Calculated properties

DFT-HSE06 run on ScAgSe2 [P-3m1], biaxially strained by +2.25% in the (10-10) plane finished: conduction-band effective mass = 0.52 m0
DFT-PBEsol run on Nb2TiSiC4 [P3m1] finished: volume per atom = 12.7 Å³ per atom
MACE-MPA-0 (machine-learned potential) run on Nb2RuCo3 [R-3m], biaxially strained by +1.5% in the (0001) plane finished: total energy per atom referenced to zero strain = 6.154 meV per atom, average of the two in-plane principal stresses (tension taken as positive) = 4.807 GPa
DFT-r2SCAN run on MnPtSn [F-43m], on the lattice of UPtSn finished: DOS within ~0.2 eV of E_F = 0.605 states/eV per atom, avg. Fermi velocity v_F = 6.687 10⁵ m/s, spin polarisation in the vicinity of the Fermi level = -20.95 %, arithmetic mean of the Voigt and Reuss shear moduli = 21.99 GPa, Young's modulus E in the Hill approximation = 53.30 GPa, stiffness matrix element C11 = 57.50 GPa
MS-PBEl run on LiPtPd2 [P4/mmm] finished: formation energy = -0.32 eV atom⁻¹
GW (G0W0 from HSE06) run on C4H11NO2Te [Pmn21] finished: theoretical band-gap energy = 6.16 eV
rev-vdW-DF2 run on TaTi2Se4Te2 [P3m1], biaxially strained by +1% in the (0001) plane finished: volume per atom = 24.5 Å³ per atom
DFT-PBEsol run on ErSc2Ga4 [I4/mmm] (remark: doubtful) finished: DOS within ~0.2 eV of E_F = 1.577 states/eV per atom, spin polarisation in the vicinity of the Fermi level = -54.94 %